Relaxed structures from a DFT study of Ge on Al's site next to Zr on Al's site in AlN (P63mc)

They can include metastable forms, forms that only their symmetry keeps from distorting, and reference structures, such as a clean host or a free molecule. Many lattices were held, and may come from another functional. Learned potentials proposed many of the starting structures, and made any amorphous part.

A supercell with the defect (78 Al, 1 Ge, 80 N and 1 Zr atoms, charge +1, net moment 1 μB), relaxed in HSE06:
160
Lattice="-12.4285 0 0 6.2142 -5.3817 9.9579 -1.5536 13.4542 0" pbc="T T T"
Al -12.449 1.813 0.017
Al -9.302 1.812 0.016
Al -6.207 1.8 0.007
Al -3.115 1.801 0.005
Al -10.875 4.486 0.001
Al -7.758 4.49 0.006
Al -4.662 4.485 0
Al -1.563 4.492 0.005
Al -6.212 7.183 0.018
Al -10.877 9.836 0.003
Al -1.551 9.837 0.003
Al -7.763 9.861 0.014
Al -4.666 9.864 0.015
Ge -12.429 12.552 0.014
Al -9.305 12.572 0.003
Al -3.123 12.573 0.003
N -10.875 -0.912 1.899
N -7.777 -0.893 1.891
N -4.661 -0.891 1.887
N -1.543 -0.893 1.891
N -9.317 1.795 1.906
N -6.214 1.793 1.903
N -3.106 1.792 1.9
N -0.006 1.796 1.907
N -10.876 4.482 1.899
N -7.765 4.481 1.901
N -4.66 4.479 1.899
N -1.555 4.485 1.902
N -9.327 7.169 1.891
N -6.213 7.185 1.93
N -3.103 7.17 1.893
N 0 7.173 1.895
N -10.88 9.868 1.89
N -7.764 9.864 1.926
N -4.665 9.865 1.927
N -1.548 9.868 1.89
Al -10.876 0.921 2.494
Al -7.765 0.903 2.497
Al -4.66 0.901 2.491
Al -1.556 0.903 2.497
Al -9.322 3.593 2.492
Al -6.213 3.588 2.493
Al -3.106 3.586 2.491
Al -0.003 3.594 2.494
Al -10.878 6.275 2.489
Al -7.777 6.273 2.482
Al -4.651 6.27 2.482
Al -1.551 6.276 2.49
Al -9.333 8.957 2.472
Al -6.214 8.971 2.532
Al -3.096 8.958 2.473
Al 0 8.961 2.488
Al -10.853 11.644 2.506
Al -1.575 11.644 2.506
Al -7.767 11.676 2.473
Al -4.661 11.677 2.474
N -9.325 -1.792 4.39
N -6.224 -1.76 4.36
N -3.097 -1.76 4.361
N 0.003 -1.793 4.391
N -7.773 0.906 4.389
N -4.66 0.899 4.391
N -1.548 0.904 4.389
N 1.551 0.891 4.383
N -9.33 3.584 4.388
N -6.214 3.588 4.394
N -3.1 3.58 4.389
N 0.001 3.588 4.39
N -7.787 6.265 4.376
N -4.641 6.264 4.376
N -1.549 6.274 4.392
N 1.55 6.276 4.39
N -9.353 8.959 4.358
N -3.075 8.959 4.359
N 0 8.964 4.38
N -6.214 8.979 4.505
Al -6.214 7.105 4.948
Al -7.846 9.913 4.912
Al -4.582 9.913 4.911
Al -7.776 -0.879 4.983
Al -4.661 -0.896 4.97
Al -1.545 -0.88 4.985
Al 1.553 -0.893 4.991
Al -9.327 1.795 4.981
Al -6.214 1.792 4.979
Al -3.104 1.79 4.981
Al 0.002 1.799 4.981
Al -7.777 4.47 4.976
Al -4.651 4.469 4.975
Al -1.551 4.48 4.979
Al 1.55 4.484 4.979
Al -9.329 7.173 4.969
Al -3.1 7.172 4.97
Al 0 7.172 4.978
Al -1.538 9.863 4.978
Al 1.538 9.864 4.978
N -6.444 -3.477 6.79
N -2.875 -3.477 6.79
N -6.213 6.965 6.827
N 0.043 -3.583 6.873
N 3.064 -3.581 6.873
N -7.795 -0.86 6.878
N -4.66 -0.917 6.874
N -1.525 -0.86 6.881
N 1.552 -0.889 6.882
N -6.214 1.784 6.878
N -3.1 1.78 6.884
N 0.008 1.806 6.881
N 3.092 1.794 6.881
N -7.79 4.442 6.88
N -4.638 4.441 6.879
N -1.551 4.478 6.882
N 1.55 4.486 6.881
N -9.319 7.174 6.883
N -3.109 7.172 6.883
N -0.001 7.171 6.884
Zr -6.214 9.071 7.214
Al -7.783 6.223 7.438
Al -4.645 6.222 7.439
Al 0.008 -1.79 7.468
Al 3.099 -1.787 7.467
Al -6.256 -1.743 7.476
Al -3.064 -1.743 7.476
Al -7.781 0.915 7.468
Al -4.659 0.891 7.462
Al -1.536 0.914 7.476
Al 1.548 0.899 7.476
Al -6.213 3.575 7.457
Al -3.092 3.566 7.47
Al 0.003 3.591 7.474
Al 3.087 3.575 7.47
Al -1.55 6.267 7.466
Al 1.55 6.271 7.466
Al -3.027 8.971 7.468
Al 0 8.965 7.474
Al 3.028 8.972 7.468
N -4.661 -4.507 9.449
N -1.551 -4.482 9.366
N 1.553 -4.487 9.372
N 4.657 -4.481 9.365
N -6.221 -1.788 9.373
N -3.101 -1.788 9.373
N 0.001 -1.795 9.369
N 3.106 -1.793 9.368
N -4.66 0.894 9.362
N -1.546 0.904 9.379
N 1.549 0.901 9.378
N 4.658 0.902 9.368
N -6.214 3.586 9.362
N -3.104 3.591 9.376
N 0.001 3.592 9.379
N 3.102 3.595 9.377
N -7.75 6.283 9.37
N -4.678 6.283 9.37
N -1.561 6.274 9.372
N 1.561 6.276 9.373
Al -6.214 1.785 9.954
Al -3.108 1.786 9.954
Al 3.105 1.791 9.957
Al 0 7.177 9.952
